First-principles data

We ran PBEsol+SOC on the (110) surface of Ir4CoAl5 (P4/mmm) (4.2 Å film) and found that its density of states within about 0.2 eV of the Fermi energy is 0.946 states/eV per atom, its largest single-site spin moment (m_max) is 1.109 μB and its largest orbital moment magnitude on any atom is 0.071 μB. When a (001) film of LaPd4Sn6 (about 10 Å thick (on the ordered crystal's own axes), with Ge for the outermost Sn) is calculated with hybrid DFT (HSE06) (remark: doubtful), the density of states within about 0.2 eV of the Fermi energy is 0.261 states/eV per atom. When the (11-20) surface of IrRhZn4Si2 (P-6m2) (4.0 Å film) is calculated with r²SCAN+SOC, the density of states within about 0.2 eV of the Fermi energy is 0.544 states/eV per atom. When Lu1 Rh1 Sn1 (P-62m, no. 189) is calculated with hybrid DFT (HSE06), the density of states within about 0.2 eV of the Fermi energy is 0.444 states/eV per atom. When the (100) surface of HfMn2P2 (I4/mmm) (5.7 Å film) is calculated with DFT (r2SCAN), the density of states within about 0.2 eV of the Fermi energy is 0.495 states/eV per atom, the spin polarisation of the electronic states near the Fermi level is -31.02 % and the largest single-site spin moment (m_max) is 3.441 μB. When Co1 In1 Ni1 Sb1 (P2_1, no. 4) is calculated with r²SCAN+rVV10, the density of states within about 0.2 eV of the Fermi energy is 0.548 states/eV per atom. We ran r²SCAN+rVV10 on the (100) facet of Ni1 V1 (P4/nmm, no. 129) (film thickness 8.8 Å) and found that its density of states within about 0.2 eV of the Fermi energy is 1.210 states/eV per atom. We ran BEEF-vdW on Ag1 Cu5 (Amm2, no. 38) and found that its density of states within about 0.2 eV of the Fermi energy is 0.307 states/eV per atom. When Fe2 Ge1 Mn1 (Fm-3m, no. 225) is calculated with DFT (PBEsol), the density of states within about 0.2 eV of the Fermi energy is 1.010 states/eV per atom, the Fermi velocity averaged over the Fermi surface is 1.406 10⁵ m/s, the spin polarisation of the electronic states near the Fermi level is 94.65 % and the largest single-site spin moment (m_max) is 2.519 μB. We ran DFT (LDA) on a slab model of the (110) surface of Al1 Cr1 (around 11 angstroms thick, outermost aluminum swapped out for gallium) (remark: doubtful) and found that its density of states within about 0.2 eV of the Fermi energy is 0.778 states/eV per atom, its spin polarisation of the electronic states near the Fermi level is 1.39 % and its largest single-site spin moment (m_max) is 2.441 μB. When the (100) facet of Au1 Rh2 Zr2 (P4/mbm, no. 127) (film thickness 11.0 Å) is calculated with DFT (PBEsol) (remark: doubtful: the cells may differ in a second way, such as a distortion that only some of them made, so their differences needn't come from the stated change), the density of states within about 0.2 eV of the Fermi energy is 0.598 states/eV per atom. When Fe1 In1 Zr2 (P4/mmm, no. 123) is calculated with hybrid DFT (HSE06), the density of states within about 0.2 eV of the Fermi energy is 0.446 states/eV per atom, the spin polarisation of the electronic states near the Fermi level is 18.33 % and the largest single-site spin moment (m_max) is 2.145 μB. We ran r²SCAN+D3(BJ)-ATM+SOC on the (100) facet of Hf1 N2 Ti2 (Immm, no. 71) (film thickness 7.7 Å) and found that its density of states within about 0.2 eV of the Fermi energy is 0.796 states/eV per atom. We ran mBEEF on the (100) surface of Pd4Au4Ag (I4/mmm) (16.9 Å film) and found that its density of states within about 0.2 eV of the Fermi energy is 0.698 states/eV per atom. When a (100) film of HfRhSi (about 13 Å thick) is calculated with DFT (LDA), the density of states within about 0.2 eV of the Fermi energy is 0.672 states/eV per atom. When the (110) facet of Hf1 In1 Nb1 (I4mm, no. 107) (film thickness 12.5 Å) is calculated with hybrid DFT (HSE06), the density of states within about 0.2 eV of the Fermi energy is 0.961 states/eV per atom.